DFT-r2SCAN predicts that Be migration by the interstitial mechanism in cubic Y2O3 (space group Ia-3) (path: the lowest for long-range travel, charge +2) (remark: a rival form or path lies close; not checked against measurements) has a migration volume (positive if pressure raises the barrier) of -5.9 Å³, a slope of the migration barrier with tensile biaxial strain in the (001) plane (minimum over orientations) of -14 meV/%, a slope of the migration barrier with tensile biaxial strain in the (001) plane (maximum over orientations) of 101 meV/%, a slope of the migration barrier with tensile strain under uniaxial stress along [110] (minimum over orientations) of -12 meV/% and a slope of the migration barrier with tensile strain under uniaxial stress along [110] (maximum over orientations) of 89 meV/%.
DFT-r2SCAN gives Au migration by the vacancy mechanism in W (space group Im-3m) (path: the lowest for long-range travel, on W's site, paired with a vacancy of W) (remark: the same calculation in PBEsol missed its lab check) a migration volume (positive if pressure raises the barrier) of 1.1 Å³, a slope of the migration barrier with tensile biaxial strain in the (110) plane (minimum over orientations) of -89 meV/%, a slope of the migration barrier with tensile biaxial strain in the (110) plane (maximum over orientations) of 57 meV/%, a slope of the migration barrier with tensile strain under uniaxial stress along [100] (minimum over orientations) of -18 meV/% and a slope of the migration barrier with tensile strain under uniaxial stress along [100] (maximum over orientations) of 4 meV/%.
DFT-PBEsol predicts that diffusion of the S_O-V_O complex in alpha-quartz germania (path: the lowest for long-range travel along one line, charge +2) (remark: a rival form or path lies close; depends on the cell's size; not checked against measurements) has a migration volume (positive if pressure raises the barrier) of -10.2 Å³, a slope of the migration barrier with tensile biaxial strain in the (001) plane of -12 meV/%, a slope of the migration barrier with tensile strain under uniaxial stress along [100] (minimum over orientations) of -90 meV/% and a slope of the migration barrier with tensile strain under uniaxial stress along [100] (maximum over orientations) of 61 meV/%.
DFT-r2SCAN predicts that diffusion of interstitial N in indium(III) phosphide (path: the lowest for long-range travel, charge +1) (remark: a change of spin could lower the barrier; a rival form or path lies close; this method missed its lab check) has a migration volume (positive if pressure raises the barrier) of -2.4 Å³, a slope of the migration barrier with tensile biaxial strain in the (001) plane (minimum over orientations) of -46 meV/%, a slope of the migration barrier with tensile biaxial strain in the (001) plane (maximum over orientations) of 121 meV/%, a slope of the migration barrier with tensile strain under uniaxial stress along [110] (minimum over orientations) of -23 meV/% and a slope of the migration barrier with tensile strain under uniaxial stress along [110] (maximum over orientations) of 73 meV/%.
DFT-PBEsol gives diffusion of interstitial S in cubic boron nitride (path: the lowest for long-range travel, charge +2) (remark: a change of spin could lower the barrier; a rival form or path lies close; not checked against measurements) a migration volume (positive if pressure raises the barrier) of -0.7 Å³, a slope of the migration barrier with tensile biaxial strain in the (001) plane (minimum over orientations) of -174 meV/%, a slope of the migration barrier with tensile biaxial strain in the (001) plane (maximum over orientations) of 128 meV/%, a slope of the migration barrier with tensile strain under uniaxial stress along [110] (minimum over orientations) of -89 meV/% and a slope of the migration barrier with tensile strain under uniaxial stress along [110] (maximum over orientations) of 91 meV/%.